* amorphous InGaZnO4, O atom (bonded to 2 In and 1 Ga; 3.71 Å from the defect) at an O vacancy holding two H (charge +2; as one H on metal and a hydroxyl; the missing O was bonded to 2 In, 1 Ga and 1 Zn; nearest metals In at 2.0 Å, Zn at 2.1 Å, Ga at 2.3 Å, In at 2.8 Å and Zn at 3.2 Å): r2SCAN (remark: not checked against measurements; a learned potential made the glass; without the cell's charged background, about 0.2 eV higher per unit of positive charge; with the core hole its sign may differ) initial-state O 1s binding energy relative to the average for oxygen in the defect-free film 0.15 eV, change in the atom's initial-state O 1s binding energy on introducing the defect 0.04 eV